Ga5IrRu4 (P4/mmm, no. 123) by r2SCAN meta-GGA → shear modulus μ 104 GPa, E-modulus 272 GPa, Poisson's ratio 0.30, mass per unit volume 11.6 g/cm³, bulk modulus 230 GPa, universal anisotropy factor A_U 0.08